Within RPBE, a neutral Sn vacancy (site 3 of 3) in SnSiC2 (P3m1) (36-atom cell) (remark: doubtful: the moment doesn't fit the electron count, so bands are partly filled on this k-mesh) is found to have a total magnetic moment per cell of 2.172 μB and a largest atomic spin magnetic moment of 0.378 μB. Within GGA-PBEsol, the (11-20) surface of AuCuSn2 (P-3m1) (8.6 Å film) is found to have a workfunction of 4.51 eV.